{"compound": "t-phase Hf0.5Zr0.5O2 (space group P42/nmc) with 3.12 cation% Sc and 3.12 cation% Ta", "system": "unstressed, disorder represented by a single Hf15Zr15ScTaO64 quasirandom cell", "method": "r2SCAN meta-GGA", "remark": "the same calculation in r2SCAN+rVV10 missed its lab check; functionals disagree widely", "mean static relative permittivity at constant strain": 82.4, "smallest principal component of the clamped static dielectric tensor": 17.9, "intermediate principal static dielectric constant (strain-clamped)": 97.2, "largest principal static dielectric constant at fixed strain": 131.9}
{"compound": "polar o-Hf0.5Zr0.5O2 with 6.25% of the cations replaced by Cd and 3.12% of the O sites left vacant as compensation", "system": "zero external stress, one Hf15Zr15Cd2O62 SQS supercell, one domain, index 1 for the long axis and 3 for the polar axis, pointing along P relative to fluorite", "method": "HSE06 hybrid DFT", "remark": "not checked against measurements", "piezoelectric coefficient d33 [pm/V]": -0.8, "piezoelectric coefficient d31 [pm/V]": -2.8, "piezoelectric coefficient d32 [pm/V]": -2.5, "piezoelectric coefficient d15 [pm/V]": -2.6, "piezoelectric coefficient d24 [pm/V]": 6.0, "d33,f (clamped film, along c) [pm/V]": -2.48}
{"compound": "gas-phase reaction Al(CH3CH(CH3)O)Cl2 → Al(CH3CH(CH3)O)Cl + Cl", "method": "r2SCAN+rVV10//PBE0-D3(BJ)", "remark": "not checked against measurements", "reaction enthalpy ΔrH at T = 298 K [kJ mol⁻¹]": 481.9}
{"compound": "gaseous SF4Cl⁻", "system": "singlet, anion of: chlorotetrafluorosulfur", "method": "ωB97X-D3(BJ)", "charge on the S atom from Hirshfeld population analysis (HPA) [e]": 0.40, "Hirshfeld q_min(F) [e]": -0.26, "highest Hirshfeld charge on any F atom [e]": -0.11, "charge on the Cl atom from Hirshfeld population analysis (HPA) [e]": -0.58}
{"compound": "zinc-blende GaP", "space_group": "F-43m", "system": "Tc on Ga's site, net spin 0 μB at charge 0 and 1 μB at charge -1", "method": "DD-r2SCAN", "remark": "such values missed their lab check", "vertical photoluminescence energy for electron capture at charge 0 [eV]": 0.45, "vertical absorption energy for exciting an electron from the defect at charge -1 to the conduction band [eV]": 0.81, "photon energy of vertical emission on hole capture at charge -1, if radiative [eV]": 1.54, "Franck-Condon photoionization energy for hole release from charge 0 [eV]": 1.90}
{"compound": "magnesium oxide (MgO)", "system": "point defect S_O", "method": "HSE06 hybrid DFT", "zero-phonon transition energy for electron capture by the q = +1 defect [eV]": 5.91, "reorganisation energy λ for electron capture by a centre of charge +1 [eV]": 0.94, "avg. phonon energy (e⁻ capture at q = +1) [meV]": 72, "S (Huang–Rhys, lower bound) for e⁻ capture at q = +1": 13.0, "classical barrier for nonradiative electron capture in the +1 charge state [eV]": 6.60, "PL peak position for radiative electron capture by the +1 charge state [eV]": 4.97}
{"compound": "gas-phase ion-pair formation e⁻ + Ge(O)Me2 → Ge(O)Me⁻ + CH3⁺ + e⁻", "method": "CCSD(T)//ωB97X-D3(BJ)", "remark": "not checked against measurements", "thermodynamic threshold energy at 0 K [eV]": 10.59}
{"compound": "diamond (carbon)", "system": "C_i–Si_C, charge -2, Cs symmetry, local vibrational mode: the 2nd highest of 2", "method": "r2SCAN meta-GGA", "Δω_harm (¹²C→¹³C at defect C) [cm⁻¹]": -38.0}
{"compound": "4-layer WS2 slab with stacking order AbA BcB CaC AbA", "system": "sites labeled bottom to top, uppercase for anions, carriers induced equally by top and bottom gates, Fermi-Dirac occupations at 300 K, frozen geometry, potential in the vacuum above minus that below, each extrapolated to midway between the highest and lowest atoms", "method": "DFT-LDA", "remark": "the same calculation in r2SCAN+rVV10 missed its lab check", "potential step ΔV at 3×10¹³ cm⁻² electron doping [mV]": -63.5}
{"compound": "wurtzite GaN", "space_group": "P63mc", "system": "W on Ga's site, with the pure elements as reservoirs", "method": "rev-vdW-DF2 with HSE06 band edges", "remark": "not checked against measurements", "defect formation energy with EF halfway between the VBM and CBM [eV]": 2.26, "defect charge state q (EF at midgap) [e]": 2}
{"compound": "Ga/1T-ZrS2 monolayer with one upper-face S monovacancy (one Ga atom, no substrate)", "system": "adsorbed state reached from the upper face, periodic substrate layer of 47 atoms", "method": "HSE06+rVV10 on r2SCAN+rVV10 geometries", "remark": "the spin state depends on the k-mesh", "HOMO energy relative to the vacuum level on the atom's side [eV]": -5.22, "ε_LUMO relative to E_vac on the atom's side [eV]": -4.96}
{"compound": "t-phase ZrO2 (space group P42/nmc) with 6.25 cation% Si", "system": "lattice-matched to the polar phase's (001) plane under -2% biaxial strain, own minimum-energy orientation, cation disorder from a single Zr30Si2O64 SQS", "method": "r2SCAN+rVV10", "remark": "this method missed its lab check", "mean static relative permittivity at constant strain": 34.3, "static permittivity normal to the film at fixed strain, with its fourfold axis in the film's plane": 42.6, "smallest principal component of the clamped static dielectric tensor": 19.5, "intermediate principal static dielectric constant (strain-clamped)": 39.2, "largest principal static dielectric constant at fixed strain": 44.2}
{"compound": "freestanding HfO2 membrane with (111) faces and 5 cation layers, derived from the centrosymmetric Pbcn polymorph", "system": "planes indexed in a 4.9 × 5.7 × 5.2 Å lattice, strained by +3% along both in-plane axes, bare surfaces", "method": "one-shot HSE06 on r2SCAN+rVV10 orbitals and geometries", "remark": "not checked against measurements; the k-mesh can miss a band edge", "E_vac − E_CBM(bulk) averaged over both faces [eV]": 2.07}
{"compound": "clean (0001) facet of Ru", "system": "reaction Hf(NMe2)4 → Hf(NMe2)3* + NMe2* (Hf(NMe2)4 = tetrakis(dimethylamido)hafnium) at a full inhibitor layer of iodoethane (bound by EtI → C2H4* + I* + ½ H2; 2.5 per nm²), less one molecule per cell,, 1.57 nm² supercell", "method": "r2SCAN+rVV10", "remark": "not checked against measurements; the inhibitors move aside, over an unknown barrier", "transition-state energy relative to the separated reactants [eV]": -0.71, "Ea from the adsorbed state [eV]": 0.57, "ΔETS, inhibited minus uninhibited surface, each at its best site [eV]": 2.48, "reaction energy with the products still adsorbed, referenced to the separated reactants [eV]": -1.20}
{"compound": "t-HfO2:Eu (P42/nmc) with 6.25% Eu on the cation sublattice and 1.56% charge-compensating V_O on the O sublattice", "system": "unstressed, disorder represented by a single Hf30Eu2O63 quasirandom cell", "method": "r2SCAN meta-GGA", "remark": "not checked against measurements; the tetragonal cell is distorted, and is tetragonal only on average", "shortest cell edge in the pseudocubic setting [Å]": 5.100, "intermediate axis length of the pseudocubic unit cell [Å]": 5.112, "max(apc, bpc, cpc) [Å]": 5.186}
{"compound": "interstitially incorporated Sb in amorphous Al2O3", "system": "charge state +4, EF at midgap, averaged over the lowest-energy site of each cell", "method": "HSE06 on r2SCAN geometries", "remark": "not checked against measurements; a learned potential made the glass; charge or spin leaves the guest in some cells; an electronic state is unsure", "E_sol vs. isolated Sb atom [eV]": 2.86}